Computed values

C4H18B12 in C2/c; r2SCAN+rVV10; effective mass of holes in the b direction: 3.8 mₑ; valence-band hole effective mass at an angle of 3° to c: 5.6 mₑ